DFT results

[DFT-PBEsol] C40 CrSi2, neutral Cr antisite on the Si site (Cr_Si), simulation box of 27 atoms: average outward displacement of the defect's nearest neighbors = 0.004 Å, max. displacement of host atoms = 0.061 Å